{"compound": "Ga4 Ge1 Sb2 Se1", "space_group": "I-42m, tetragonal", "method": "r2SCAN meta-GGA", "C13 [GPa]": 38.43, "C33 [GPa]": 88.66, "C44 [GPa]": 42.84, "ν_VRH": 0.242, "polycrystalline longitudinal elastic wave velocity vl [km/s]": 4.361, "polycrystalline transverse sound velocity [km/s]": 2.544}